Relaxed structures from a DFT study of these cases:
- bulk monoclinic (P21/c) Hf0.5Zr0.5O2; ordered alloy, clamped to the polar phase's lattice in its (001) plane, twofold axis a along the polar phase's long axis
- bulk rock-salt TiN; stress-free
- a shorted capacitor of monoclinic (P21/c) Hf0.5Zr0.5O2 (001) between N-ended TiN(111) electrodes; 8 cation planes thick, ordered alloy, clamped to the polar phase's lattice, twofold axis a along the polar phase's long axis, rock-salt TiN strained to fit the film, abrupt single-domain model

They can include metastable forms, forms that only their symmetry keeps from distorting, and reference structures, such as a clean host or a free molecule. Many lattices were held, and may come from another functional. Learned potentials proposed many of the starting structures, and made any amorphous part.

A periodic stack of film and electrode (24 Hf, 60 N, 96 O, 50 Ti and 24 Zr atoms), relaxed in r2SCAN+rVV10 with its third lattice vector free:
254
Lattice="5.2453 0 0 0.0046 15.1053 0 -1.9064 -3.9236 37.055" pbc="T T T"
Zr 2.618 12.509 0.022
Zr 3.098 2.218 0.199
O 1.774 3.89 0.317
O 1.376 8.985 0.455
O 4.016 5.971 0.774
O 3.844 10.869 1.009
O 4.002 0.785 1.341
O 1.244 6.226 1.34
O 1.106 11.442 1.253
O 1.462 1.362 1.37
O 3.851 3.267 1.794
O 3.319 13.202 1.882
O 3.399 8.152 1.984
Zr 2.448 4.774 2.218
Zr 2.305 9.881 2.253
Zr 2.433 -0.11 2.404
Hf 4.995 7.031 2.607
Hf 4.921 12.102 2.642
Hf -0.117 1.907 2.7
O 0.752 13.811 2.895
O 1.049 3.603 3.033
O 0.804 8.714 2.992
O 3.934 5.473 3.563
O 3.827 10.52 3.642
O 3.885 0.441 3.809
O 1.348 5.977 3.885
O 1.271 11.036 3.855
O 1.334 0.921 3.983
O 4.338 2.779 4.525
O 4.37 7.742 4.58
O 4.345 12.792 4.586
Hf 0.229 4.461 4.853
Hf 0.168 9.477 4.86
Hf 0.188 14.488 4.92
Zr 2.818 6.628 5.258
Zr 2.787 11.632 5.28
Zr 2.854 1.612 5.358
O 1.739 8.356 5.545
O 1.765 13.38 5.541
O 1.708 3.288 5.621
O 3.962 5.073 6.244
O 3.982 0.021 6.346
O 3.949 10.095 6.268
O 1.235 0.536 6.543
O 1.219 5.59 6.502
O 1.202 10.623 6.481
O 3.476 2.327 7.248
O 3.428 7.334 7.221
O 3.407 12.341 7.247
Zr 2.351 4.046 7.511
Zr 2.361 9.061 7.48
Zr 2.372 14.089 7.52
Hf -0.233 1.161 7.948
Hf -0.264 6.202 7.896
Hf -0.252 11.239 7.905
O 0.766 12.986 8.148
O 0.819 2.893 8.207
O 0.801 7.924 8.169
O 3.858 -0.375 8.927
O 3.867 4.666 8.897
O 3.862 9.698 8.886
O 1.308 0.136 9.135
O 1.307 5.188 9.125
O 1.313 10.21 9.09
O 4.346 6.955 9.82
O 4.377 1.91 9.863
O 4.42 11.953 9.863
Hf 0.174 3.648 10.122
Hf 0.18 8.668 10.084
Hf 0.182 13.707 10.119
Zr 2.804 0.779 10.534
Zr 2.813 5.803 10.531
Zr 2.811 10.853 10.5
O 1.795 12.611 10.725
O 1.736 2.519 10.785
O 1.701 7.512 10.82
O 3.959 -0.774 11.519
O 3.941 4.265 11.518
O 3.965 9.286 11.495
O 1.206 -0.256 11.744
O 1.226 9.81 11.69
O 1.192 4.784 11.76
O 3.4 1.49 12.461
O 3.484 6.562 12.455
O 3.394 11.533 12.461
Zr 2.315 3.204 12.739
Zr 2.377 8.262 12.713
Zr 2.368 13.296 12.717
Hf -0.232 10.437 13.091
Hf -0.278 0.384 13.153
Hf -0.283 5.391 13.183
O 0.768 12.199 13.325
O 0.763 2.101 13.433
O 0.906 7.039 13.544
O 3.836 -1.168 14.112
O 3.81 3.89 14.11
O 3.911 8.878 14.113
O 1.335 9.392 14.283
O 1.268 -0.662 14.37
O 1.256 4.354 14.378
O 4.249 1.152 15.034
O 4.416 11.2 14.971
O 4.326 6.146 15.172
Hf 0.157 12.926 15.311
Hf 0.071 2.886 15.445
Hf 0.243 7.8 15.384
Zr 2.865 10.069 15.631
Zr 2.754 0.028 15.743
Zr 2.693 4.887 15.777
O 1.774 11.826 15.913
O 1.5 1.568 16.078
O 1.736 6.69 16.387
O 3.944 -1.486 16.687
O 3.754 3.444 16.669
O 4.015 8.534 16.732
O 1.302 9.203 16.842
O 1.209 3.92 16.96
O 1.171 -1.108 17.123
O 3.661 10.956 17.444
O 3.421 0.775 17.681
Zr 2.418 12.44 17.87
Zr 2.157 2.417 18.001
Zr 2.472 7.733 18.07
Hf -0.092 9.837 18.219
Hf -0.363 -0.35 18.321
O 0.776 1.155 18.822
O 0.978 11.429 18.775
O 3.514 6.45 19.11
O 0.797 8.137 19.172
O 3.588 9.089 19.322
O 3.728 -1.83 19.358
O 3.206 3.242 19.488
Hf -0.759 7.598 20.403
Ti 3.576 3.321 21.212
Ti 3.654 12.558 21.184
N 0.202 3.356 21.806
N 2.784 10.934 21.804
N 0.178 12.42 21.833
N 2.737 1.785 21.932
N 2.762 4.898 21.944
N 0.138 6.412 21.948
N 0.15 9.294 21.892
N 2.745 -1.154 21.965
N 0.12 0.307 21.966
N 2.912 7.855 21.965
Ti 1.049 10.935 22.619
Ti 0.998 -1.193 22.741
Ti 0.998 1.87 22.696
Ti 1.018 4.787 22.697
Ti 3.644 0.358 22.77
Ti 1.18 7.884 22.836
Ti 3.673 9.54 22.763
Ti 3.645 6.215 22.937
N 1.934 9.388 24.136
N 1.894 0.314 24.206
N 1.769 3.351 24.249
N 1.924 6.381 24.203
N -0.684 10.807 24.224
N 1.785 12.39 24.236
N -0.705 -1.136 24.295
N -0.708 1.772 24.281
N -0.681 4.931 24.285
N -0.685 7.859 24.287
Ti 0.064 12.387 25.229
Ti 2.768 -1.2 25.295
Ti 2.762 1.874 25.31
Ti 0.055 3.352 25.268
Ti 2.737 10.932 25.292
Ti 0.152 0.333 25.388
Ti 2.735 4.798 25.372
Ti 0.199 6.383 25.395
Ti 2.85 7.884 25.406
Ti 0.169 9.375 25.374
N 3.636 -2.698 26.531
N 1.021 10.907 26.546
N 1.034 -1.193 26.56
N 3.624 0.314 26.563
N 1.016 1.829 26.58
N 3.627 3.338 26.561
N 1.021 4.848 26.59
N 3.654 6.357 26.593
N 1.055 7.865 26.583
N 3.645 9.388 26.556
Ti -0.734 10.875 27.721
Ti 1.892 -2.706 27.754
Ti -0.714 -1.198 27.79
Ti 1.92 0.314 27.815
Ti -0.767 1.846 27.769
Ti 1.878 3.33 27.776
Ti -0.724 4.835 27.782
Ti 1.904 6.385 27.831
Ti -0.713 7.88 27.808
Ti 1.906 9.365 27.762
N 0.145 -2.695 28.97
N 2.772 -1.192 28.992
N 0.142 0.317 28.996
N 2.761 1.824 29.008
N 0.125 3.343 29.011
N 2.765 4.842 29.015
N 0.165 6.344 29.03
N 2.776 7.86 29.004
N 0.159 9.378 28.976
N 2.779 10.901 28.95
Ti 3.618 9.368 30.144
Ti 0.973 10.89 30.115
Ti 3.675 -2.632 30.207
Ti 3.647 0.294 30.243
Ti 1.006 1.815 30.188
Ti 3.615 3.304 30.219
Ti 1.039 7.845 30.239
Ti 1.112 -1.187 30.299
Ti 1.012 4.866 30.313
Ti -1.535 6.34 30.296
N 1.891 -2.771 31.269
N -0.617 -1.23 31.329
N 1.868 0.363 31.296
N -0.759 4.781 31.302
N 1.994 6.361 31.326
N -0.775 7.949 31.303
N 1.894 9.4 31.322
N -0.724 10.909 31.324
N -0.759 1.791 31.386
N 1.854 3.358 31.352
Ti 2.716 10.971 32.564
Ti 0.141 9.4 32.728
Ti 0.117 -2.704 32.846
Ti 2.729 1.691 32.838
Ti 2.79 7.855 32.824
Ti 0.092 0.25 32.878
Ti 0.066 3.313 32.857
Ti 2.684 4.83 32.897
N 1.051 7.957 33.544
N 0.996 1.766 33.568
N -1.697 3.305 33.553
N -1.6 9.44 33.622
N 1.076 10.875 33.553
N 0.951 4.8 33.69
N -1.55 -2.916 33.783
N 0.96 -1.249 33.753
N -1.603 0.268 33.78
N 3.488 6.376 33.84
Ti 0.127 6.45 34.133
Ti 2.67 -1.313 34.492
Hf 3.319 10.564 35.457
O 2.214 -2.862 35.851
O -0.381 2.535 35.854
O -0.077 7.067 35.877
O 2.486 -0.364 36.154
O 2.455 8.878 36.162
O 2.212 4.797 36.266
O -0.321 10.24 36.588
Hf -1.524 1.22 36.728
Hf -1.871 6.312 36.715
Zr 0.824 3.582 37.041
